rev-vdW-DF2 run on Ge5SiC4 [R3m, rhombohedral] finished: volume per atom = 13.9 Å³/atom
DFT (PBEsol) run on CdTe2O5 [C2/c, monoclinic] finished: m_e* = 0.39 m_e